DFT results

When aqueous [WO(OH)2(H2O)3]²⁺ (distorted octahedral, singlet) is calculated with B3LYP-D4/C-PCM with no outer waters, the bond length from W to oxo is 1.693 Å, the bond length from W to hydroxide is 1.849 Å, the shortest bond length from W to water is 2.125 Å and the longest bond length from W to water is 2.240 Å.